Simulation summary

aqueous Si(OSiH3)(OH)2-OSiH3 + HF reaction (Si–O cleavage, SiO2 cluster model), 4 added explicit waters, c(etchant) = 1 mol/L, along the associative path; ωB97M-V/C-PCM//B3LYP-D4 (remark: this method missed its lab check); Gibbs energy barrier at 25 °C (largest rise from the reactants or any minimum reached first) 69.3 kJ/mol; log10 of the Eyring rate per bond in s⁻¹ (25 °C, 1 mol/L of etchant) 0.6
polar orthorhombic (Pca21) HfO2 with Ti on 6.25% of the cation sites, (111) film at -3% biaxial strain, one quasi-random Hf30Ti2O64 cell, uniform polarization reversal through the tetragonal structure; r2SCAN meta-GGA (remark: not checked against measurements); switching barrier 35.1 meV per formula unit; energy of the reversed state relative to the start, with the dopants left in place -4.3 meV per formula unit; spontaneous polarization (half the charge switched along c) 57.6 μC/cm²
Cs2Cu5Se4 (Cmcm, no. 63), geometry optimized at the r²SCAN level, axis convention a < c < b; r2SCAN+SOC; ballistic conductance per area (across the (111) plane) 0.254 ×10¹⁵ S/m²
InGaZnO4 (P2/m, no. 10), O-site S, Ga and Zn ordered in rows, charge +1, spin 1/2, on the O site with 2 Ga and 2 Zn at a mean 2.03 Å, about Cs symmetry, nucleus: Ga with 3 O at 1.82 to 1.89 Å and 1 S at 2.25 Å, 2.25 Å from the atom with the most spin, mean of 2 alike; HSE06 hybrid DFT (remark: this charge is never the stable one; the sign means little, as η is near 1); quadrupole coupling eQVzz/h of ⁶⁹Ga -29.0 MHz; field-gradient asymmetry η 0.94
wz-GaN:Zn,Nb with 16.7% Zn and 8.33% Nb as percentages of all cation sites, zero pressure, one Ga36Zn8Nb4N48 SQS, single-domain state; DFT-LDA (remark: not checked against measurements); elastic constant C11 321 GPa; elastic constant C12 138 GPa; elastic constant C13 109 GPa; elastic constant C33 345 GPa; elastic constant C44 80 GPa
ZrO2(-111) (monoclinic, fluorinated surface, 18.0 F/nm²), reaction Zr* + F* + C2H6(g) → Zr(C2H5)* + HF(g) at a top Zr atom (originally bonded to already come out onto the surface, 6.4 Å from its site, and has 6 F), 1.33 nm² cell of a rebuilt version of the surface; RPBE//r2SCAN+rVV10 (remark: not checked against measurements; includes a rearrangement of the surface; the surface has many rebuilt forms, and lower ones may exist; the surface is metastable, as it has a lower form); reaction energy of the ligand's uptake 4.47 eV
a free-standing (-111) film of 6 cation layers cut from monoclinic (P21/c) HfO2, bare, doped with 1 Ce for Hf per 44 Å² cell, dopants in the middle layers; LDA on r2SCAN+rVV10 geometries (remark: not checked against measurements); solution energy (taking up fluorite CeO2 and giving off monoclinic HfO2) 0.891 eV per Ce; magnitude of the change on doping in the vacuum-level step 0.04 eV
4H-SiC (P6_3mc, no. 186), Si-site Cr, 4H polytype, charge -2, spin 2, on the quasi-cubic site of Si, about C3v symmetry, nucleus: Si with 4 C at 1.83 to 1.91 Å, 3.07 Å from the atom with the most spin, mean of 3 alike; r2SCAN on HSE06 geometries; net spin on the atom (in its Voronoi cell) 0.009 electrons
β-Si3N4(0001) with 6.0 NH2/nm² and 6.0 NH/nm², band of the antisymmetric deformation of CH3 bonded to O (mixed with the antisymmetric deformation of CH3 bonded to C; 2 modes per cell) at the reacting site after the step N-H* + Hf(MeCp)2Me(OMe) → N-Hf(MeCp)2(OMe)* + CH4, 1.5 nm² supercell; DFT (PBEsol) (remark: not checked against measurements; the product may have lower forms); infrared intensity (per cell, field normal to the surface) 6.4 km/mol
amorphous In-Ga-Zn oxide (In:Ga:Zn = 5:1:3), Zn atom (bonded to 4 O; to 5 O without the defect; 3.29 Å from the defect) at interstitial H (charge -1; as a hydroxyl; nearest metals Ga at 2.4 Å, Ga at 2.6 Å, Zn at 2.6 Å, In at 2.7 Å and In at 2.8 Å); r2SCAN meta-GGA (remark: not checked against measurements; a learned potential made the glass; it may ionize in a larger cell; metals trap two of the electrons, and in HSE06 such forms are almost never as stable as charge +1; includes a lasting rearrangement of the glass; without the cell's charged background, about 0.2 eV higher per unit of positive charge; with the core hole its sign may differ); initial-state Zn 1s binding-energy shift (relative to its element's mean in the defect-free film) -0.07 eV; initial-state Zn 1s binding-energy shift (relative to the same atom without the defect) -0.11 eV
H at an interstitial site in amorphous In-Ga oxide (In:Ga = 3:1 at. ratio), site-averaged value; r2SCAN meta-GGA (remark: a learned potential made the glass; not checked against measurements); lowest single-hop barrier (charge +1, the proton moves to another O) 0.53 eV
amorphous TiO2 with 4.1 OH per nm², reaction O-H* + SiMe2(NMe2)2 → O-SiMe2(NMe2)* + HNMe2 (SiMe2(NMe2)2 = bis(dimethylamino)dimethylsilane), 1.46 nm² cell, gas at 10 Pa; transition-state theory on optB88-vdW//r2SCAN+rVV10 (remark: r2SCAN+rVV10 missed its lab check on sticking probabilities; one patch of a glass that a learned potential made; the saddle may be that of another motion); log10 of the net rate per site in s⁻¹, ignoring competing reactions (150 °C) 4.3; log10 of the net rate per site in s⁻¹, ignoring competing reactions (250 °C) 3.5; log10 of the net rate per site in s⁻¹, ignoring competing reactions (350 °C) 2.2; log10 of the net rate per site in s⁻¹, ignoring competing reactions (450 °C) 1.2
diamond cubic Si (Fd-3m), interstitial Mn, net spin 4 μB at charge +1 and 3 μB at charge 0; HSE06 hybrid DFT (remark: such values missed their lab check); relaxation energy (charge +1, from the geometry of charge 0) 0.07 eV; Huang Rhys factor (charge +1, from the geometry of charge 0) 3.0; effective phonon energy (charge +1, along the +1/0 configuration coordinate) 24 meV; relaxation energy (charge 0, from the geometry of charge +1) 0.07 eV; Huang Rhys factor (charge 0, from the geometry of charge +1) 2.8; effective phonon energy (charge 0, along the +1/0 configuration coordinate) 23 meV
amorphous phase of In-Ga-Zn-O with 4:2:3 cation stoichiometry, Zn atom (bonded to 4 O; 2.45 Å from the defect) at interstitial H (charge -1; as H on metal; nearest metals Zn at 1.7 Å, In at 2.0 Å, Zn at 2.4 Å, Ga at 3.2 Å and In at 3.2 Å); r2SCAN meta-GGA (remark: such values missed their lab check; a learned potential made the glass; usually not the lowest form at this charge); quadrupole coupling C_Q of ⁶⁷Zn 24.4 MHz; field-gradient asymmetry η 0.66
gas-phase reaction Ti(N(CH3)2)3Cp → Ti(N(CH3)2)2Cp + N(CH3)2; rev-vdW-DF2//PBE0-D3(BJ) (remark: not checked against measurements); reaction enthalpy at 298 K 292.7 kJ/mol
O-terminated TiN(111) (1 ML of O on the sites of the next N layer, with H on one third of the O atoms), surface O atom (bonded to 3 Ti, and to Hf of the adsorbate; level with the adsorbate-free surface's top heavy atom) beside the adsorbed product of the step O-H* + Hf(NMe2)4 → O-Hf(NMe2)3* + HNMe2, at a coverage of 1.08/nm²; PBEsol ΔSCF on r2SCAN+rVV10 geometries (remark: its lab check passed, but had no case like this; an idealized termination; the product may have lower forms); core-level O 1s binding energy (from the Fermi level, calibrated to one measured line) 531.07 eV
c-C(CH2CH3)CH2CH2CH2CHCH/Mo(321); rev-vdW-DF2 (remark: this method missed its lab check); formation energy (against CH4(g) and H2(g)) 4.35 eV
AlH2(C2H4) + H⁻ channel of DEA to gaseous AlH3(C2H4); CCSD(T)//ωB97X-D3(BJ) (remark: not checked against measurements); thermochemical threshold energy at 0 K 2.18 eV
bare Ir(111), Cl atom (bonded to 3 Ir of the surface; one of 2 alike) of the adsorbed product of the step MoO2Cl* → MoO2* + Cl* (earlier: MoO2Cl2 dissociates at its bond to Cl), coverage 0.98 per nm²; PBEsol ΔSCF on r2SCAN+rVV10 geometries (remark: its lab check passed, but had no case like this; the product may have lower forms); core-level Cl 2p3/2 binding energy (from the Fermi level, calibrated to one measured line) 198.85 eV
zincblende SiGe (F-43m, no. 216), Si-site Cr, ordered alloy, total magnetic moment 2 μB for q = 0 and 3 μB for q = -1; HSE06 hybrid DFT (remark: may be a broken-symmetry spin state; from an extrapolated curve; such barriers missed their lab check, and real ones can be far lower); classical capture barrier from the configuration-coordinate curves (electron capture at charge 0) 0.26 eV; classical capture barrier from the configuration-coordinate curves (hole capture at charge -1) 0.45 eV
amorphous oxide of In and Ga in the atomic ratio 2:1, O atom (bonded to 4 In; 3.21 Å from the defect) at an O vacancy (charge 0; the missing O was bonded to 4 In; nearest metals In at 1.9 Å, In at 2.1 Å, In at 2.2 Å, In at 2.6 Å and In at 3.6 Å); r2SCAN meta-GGA (remark: not checked against measurements; a learned potential made the glass; it may ionize in a larger cell; with the core hole its sign may differ); initial-state O 1s binding-energy shift (relative to its element's mean in the defect-free film) -0.16 eV; initial-state O 1s binding-energy shift (relative to the same atom without the defect) 0.06 eV
amorphous SiO2 with an OH coverage of 4.1 nm⁻², etch step (*O)3SiF + H2O(g) → (*O)2SiF(OH) + *OH (H2O breaking the Si-O back bond), Si site, starting bonds (Å): F 1.59, O 1.60, O 1.63, O 1.63, cell 1.45 nm²; r2SCAN+rVV10 (remark: not checked against measurements; one patch of a glass that a learned potential made; one site of one small amorphous model; the reference surface relaxed to a lower form; the surface is metastable, as it has a lower form); adsorption energy before reaction (negative if bound) -0.77 eV; reaction energy (from the separated reactants to the product) -1.18 eV; reaction energy (from the separated reactants to the product, at the best site found) -1.27 eV
amorphous oxide of In and Zn in the atomic ratio 1:3, In atom (bonded to 6 O; to 5 O without the defect; 2.47 Å from the defect) at interstitial H (charge -1; as a hydroxyl; nearest metals Zn at 2.4 Å, In at 2.5 Å, Zn at 2.6 Å, In at 2.6 Å and Zn at 2.8 Å); LAK on r2SCAN geometries (remark: such values missed their lab check, which had only other elements; a learned potential made the glass; metals trap two of the electrons, and in HSE06 such forms are almost never as stable as charge +1; includes a lasting rearrangement of the glass); quadrupole coupling C_Q of ¹¹⁵In 132 MHz
amorphous Al2O3 with 7.2 OH per nm², reaction [C4H7O2]* + MoCl5 → Cl* + [C4H7O2]MoCl4* at a full inhibitor layer of butanoic acid (bound by nPrCOOH + OH* → C4H7O2* + H2O; 4.5 per nm²), 1.11 nm² cell; optB88-vdW//r2SCAN+rVV10 (remark: not checked against measurements; from a constrained structure, not a true saddle; one patch of a glass that a learned potential made; the constraint may raise the top; the slab has a lower form); transition-state energy (relative to the separated reactants) 0.04 eV; activation barrier (from the adsorbed state) 0.80 eV
clean (100) surface of MgO, surface Mg atom (bonded to 5 O; 2.2 Å below the adsorbate-free surface's top heavy atom) beside reacted SiMe3Cl (split into C3H9Si (on O) and Cl (on Mg)), at a coverage of 0.71/nm²; r2SCAN+rVV10 (remark: other products may be lower); shortest bond length Mg-O 2.01 Å; longest bond length Mg-O 2.07 Å
2H-MoS2 (P6_3/mmc, no. 194), S-site As; r2SCAN+rVV10 with HSE06 band edges + a hydrogenic model with r2SCAN's band mass (remark: this method missed its lab check); transition level above valence band (0/-1) 0.09 eV; transition level below conduction band (0/-1) 1.39 eV
bare tetragonal SrTiO3(001), TiO2-ended, etch step Cl2(g) → Cl (on 1 O and 1 Ti) + Cl (on 1 Ti) (Cl2 breaking its Cl-Cl bond), 1.21 nm² cell; r2SCAN+rVV10 (remark: not checked against measurements); adsorption energy before reaction (negative if bound) -0.66 eV; reaction energy (from the separated reactants to the product) -1.19 eV
diffusion of the Al vacancy along the metastable form of the coincidence interface of Al-terminated θ-CuAl2(001) with Ta-terminated WC-type TaN(0001), matched at 3:15 surface cells, rotated by 15°, TaN strained by 0.1% and -3.7%; r2SCAN meta-GGA (remark: this method missed its lab check; an idealized interface; may depend on the cell's width; the clean interface may be only metastable); migration barrier (along [010]) 1.09 eV; migration barrier (along [-100]) 1.09 eV; migration barrier in the easiest direction minus the bulk's 0.53 eV; migration barrier in the easiest direction minus the bulk's, plus the segregation energy -0.79 eV
a-In2O3, H atom (neighbours In at 1.83 Å (which has 5 O), In at 1.86 Å (4 O); nearest O at 2.43 and 2.75 Å; H at 2.09 Å) at an O vacancy holding two H (charge 0; as two H on metals; the missing O was bonded to 4 In; nearest metals In at 1.8 Å, In at 2.4 Å, In at 2.5 Å, In at 3.1 Å and In at 3.7 Å); HSE06 on r2SCAN geometries (remark: such values missed their lab check, which had only other elements; a learned potential made the glass); quadrupole coupling C_Q of ²H 0.070 MHz; field-gradient asymmetry η 0.28
unsupported 6-cation-layer HfO2 (001) slab cleaved from the tetragonal P42/nmc phase, hkl in the 3.6 × 3.6 × 5.2 Å cell setting, 4 H2O/25 Å² adsorbed on each face; LDA on r2SCAN+rVV10 geometries (remark: not checked against measurements; the film left that phase as it relaxed, and what it became depends on the search); excess energy per surface area (mean of both faces, relative to the crystal and free H2O at 0 K) -2.071 J/m²; energy relative to the bulk monoclinic (P21/c) phase and free H2O at 0 K -433.1 meV per cation
CoSi2 (Fm-3m, no. 225), freestanding NW (wire axis ∥ [100], D = 1.04 nm), 36 atoms/cell, cell formula Co12Si24; r2SCAN meta-GGA (remark: magnetic here, unlike the bulk, perhaps spuriously); largest atomic magnetic moment 1.51 μB; lowest atomic magnetic moment (negative if opposed to the largest) -0.14 μB; net sum of the atomic magnetic moments (per 36-atom cell) 3.68 μB
the reaction C2H2* → 2 CH* on Si-terminated tetragonal MoSi2(112); optB88-vdW//rev-vdW-DF2 (remark: the same calculation in rev-vdW-DF2 missed its lab check; the surface itself rearranges); activation barrier from the adsorbed reactant 1.07 eV; energy of the transition state relative to the gas-phase reactant -1.16 eV